r2SCAN gives the Ba-Ag-Ga compound BaAg2Ga3 (space group P6/mmm, hexagonal) (at the lattice parameters of BaAg2Sn3) an average nearest-neighbor distance of 3.062 Å and a ⟨dNN⟩ (Ga site, 8-fold coordination) of 3.071 Å.
LDA gives Sc2S2Te (space group Immm) (+4.5% biaxial strain in the (100) plane) a calculated band gap Eg of 0.5 eV.